DFT results

Task: estimate the SG4 result for SrHfSb [No. 139].
Answer: formation energy -0.61 eV per atom